We ran ωB97X-D3(BJ) on gaseous [(InH3)2]⁻ (doublet, rearranged, anion of: indium trihydride dimer) and found that its In-In distance is 2.955 Å and its shortest In-H distance is 1.755 Å. We ran ωB97X-D3(BJ) on gaseous [InI3]2 (name: indium triiodide dimer) and found that its In-In distance is 3.625 Å and its shortest In-I distance is 2.602 Å.